Computed values

At the PBE+U level, Eu2MgO6W [Fm-3m, #225] shows a lattice parameter a of 8.017 Å.

According to DFT (PBE), ordered Si2.5Ge0.5N4 [Pm, #6] has a lattice parameter a of 7.718 Å, a lattice constant b of 2.955 Å, a lattice constant c of 7.741 Å, a density of 3.523 g/cm³, an average nearest-neighbor distance of 1.750 Å and a β (conventional cell) of 119.8 deg.

According to r2SCAN meta-GGA, TiSn3S8 [R-3m] (+2% uniaxial strain along [1-100]) has a lattice parameter a of 7.472 Å, a lattice constant c of 17.43 Å, a density of 3.955 g/cm³, an average nearest-neighbor distance of 2.511 Å, a smallest first-neighbour distance of tin of 2.563 Å and a first-shell Sn bond distance (max.) of 2.595 Å.

According to DFT (PBE), Tm3Co4Ga4 [Immm] has a lattice parameter a of 4.182 Å, a lattice constant b of 6.429 Å and a lattice constant c of 13.57 Å.

According to PBE+U, CoF6FeNa [P4_2nm, #102] has a lattice parameter a of 4.883 Å and a lattice constant c of 9.609 Å.

According to DFT (PBEsol), NbZrSi2O8 [Amm2] (at 1.5 GPa) has a lattice parameter a of 3.626 Å, a lattice constant b of 5.915 Å, a lattice constant c of 11.92 Å, a density of 4.785 g/cm³ and an average nearest-neighbor distance of 1.850 Å.

According to r2SCAN meta-GGA, TaNbO5 [Pm] (at 1.5 GPa) has a lattice parameter a of 3.832 Å, a lattice constant b of 3.850 Å, a lattice constant c of 6.780 Å, a density of 6.107 g/cm³, an average nearest-neighbor distance of 1.920 Å and a smallest first-neighbour distance of tantalum of 1.925 Å.

According to DFT (PBEsol), Nb2VN3 [P-3m1] (at 1.5 GPa) has a lattice parameter a of 3.021 Å, a lattice constant c of 7.431 Å, a density of 7.881 g/cm³, an average nearest-neighbor distance of 2.123 Å, a smallest first-neighbour distance of vanadium of 2.071 Å and a first-shell V bond distance (max.) of 2.071 Å.